First-principles data

| crystal | space group | theory | mean Bader basin volume (Na) [Å³] | mean Bader basin volume (Sn) [Å³] | mean Bader basin volume (Te) [Å³] | mean Bader basin volume (O) [Å³] |
|---|---|---|---|---|---|---|
| Na2 O6 Sn1 Te1 | P3̄1c, no. 163 | DFT (r2SCAN) | 8.8 | 9.9 | 8.8 | 16.0 |